DFT results

Zr(NMe2)4 adsorbed on amorphous InGaZnO4 with 6.9 OH per nm², adsorbed without dissociation, 0.86/nm² by rev-vdW-DF2//r2SCAN+rVV10 (remark: not checked against measurements; one small patch, and a learned potential made the glass; the surface is metastable, as it has a lower form; at best metastable, as a reacted form is lower in r2SCAN+rVV10) => electronic adsorption energy ΔE_ads, exothermic negative -2.33 eV
gas-phase reaction BH2F → BHF + H by r2SCAN-D4//PBE0-D3(BJ) (remark: not checked against measurements) => 298 K enthalpy of reaction 416.4 kJ/mol